According to PET-OMat-S (machine-learned potential), neutral antisite lanthanum on the platinum sublattice (LaPt) in SrLaPt2P2 in No. 194 (48-atom cell, from the pure elements) has a formation energy of 2.3 eV.

According to DFT-PBEsol, a neutral palladium self-interstitial (Pd_i) in BaPdBiSb in No. 11 (32-atom cell, from the pure elements) has a formation energy of -0.2 eV.

According to GAM, neutral antisite lead on the thorium sublattice (PbTh) in Rb2ThPbS4 in No. 10 (32-atom cell, from the pure elements) (remark: doubtful: it includes the strain energy of another functional's geometry) has a formation energy of 6.0 eV.

At the DFT (r2SCAN) level, neutral antisite scandium on the indium sublattice (ScIn) in Sc4Pd2AgIn in No. 166 (32-atom cell, from the pure elements) shows a formation energy of 1.7 eV.

At the DFT-PBEsol level, a neutral Zn vacancy in Mg3ZnO4 in Imm2 (32-atom cell, from the pure elements) shows a formation energy of 5.3 eV.

According to DFT (r2SCAN), a neutral palladium vacancy defect (VPd) (9-fold site) in Pd3Se in No. 1 (32-atom cell, Se-rich) has a formation energy of 0.4 eV.

According to SOGGA, a neutral aluminum vacancy defect (VAl) (site 2 of 2) in TiTaRu4Al2 in No. 123 (32-atom cell, from the pure elements) (remark: doubtful: it includes the strain energy of another functional's geometry) has a formation energy of 5.6 eV.

At the DFT (r2SCAN) level, a neutral tantalum vacancy defect (VTa) in TaRhNi4 in No. 216 (24-atom cell, from the pure elements) shows a formation energy of 5.0 eV.

At the MS-PBEl level, neutral antisite antimony on the platinum sublattice (SbPt) in MgPt4PdSb in No. 123 (28-atom cell, from the pure elements) (remark: doubtful: it includes the strain energy of another functional's geometry) shows a formation energy of 0.6 eV.

According to DFT (LDA), a neutral copper vacancy defect (VCu) (site 2 of 3) in PdCu5Zn6 in No. 65 (36-atom cell, from the pure elements) (remark: doubtful: it includes the strain energy of another functional's geometry) has a formation energy of 1.3 eV.

According to MS0, a neutral Co-on-Al antisite (next to 6 Al, 4 Ni and 4 Ru) in Ru3CoNi2Al6 in Amm2 (24-atom cell, from the pure elements) (remark: doubtful: it includes the strain energy of another functional's geometry) has a formation energy of 1.7 eV.

According to DFT-PBEsol, a neutral nitrogen vacancy defect (VN) (site 1 of 3) in Ga2AlN3 in No. 115 (48-atom cell, from the pure elements) (remark: doubtful) has a formation energy of 3.8 eV.